Computed values

DFT (PBE) predicts that B-phase vanadium dioxide (under +4.5% shear between [010] and [100]) has a mean nearest-neighbour (NN) spacing of 1.815 angstrom, a minimum distance from O to its nearest neighbors of 1.700 angstrom and a d_max from O to its first coordination shell of 2.109 angstrom.